* Al9In3S14 (space group Pm, #6): DFT (PBEsol) calculated density 3.432 g/cm3, ⟨d_NN⟩ 2.411 angstrom, unit-cell parameter a 9.289 angstrom, unit-cell parameter b 3.472 angstrom, cell length c 16.08 angstrom, conventional-cell β 104.9 degrees
* MoSi2-type Au2Al (space group I4/mmm), (001) surface, 8.8 Å film: DFT (PBE) E_vac − E_F 4.70 eV
* L12 Pd3Fe(111) surface (space group Pm-3m, #221), 8.8 Å film: DFT (PBE) max. atomic spin moment m_s 3.396 Bohr magnetons
* HfZr5N6 (space group P-6m2, #187): MACE-MPA-0 (machine-learned potential) formation energy -1.71 eV per atom
* Ge3SiO8 (space group P2/m, #10), Cl_O (site 4 of 4), 12.5% Cl: r2SCAN meta-GGA computed maximum bandgap in the neighbourhood of the Fermi energy 0.521 eV, computed E_LUMO − E_HOMO 0.000 eV
* cubic Laves phase HfV2, Ta_V, 1 in 16: PW91 (remark: doubtful) DOS within ~0.4 eV of E_F 1.776 states/eV per atom
* TiCo2Al2 (space group I4mm, #107), Ge_Al (8-fold site), 25% Ge: DFT (PBEsol) unit-cell parameter a 2.770 angstrom, cell length c 16.29 angstrom, average distance from the dopant site to its 8 nearest neighbors 2.431 angstrom, relative change in volume per atom 0.368 %
* HfZrO4(010) surface (space group P21/m, #11), 7.2 Å film: DFT (PBEsol) (remark: doubtful: it includes the strain energy of another functional's geometry) surface energy γ 1.10 J/m^2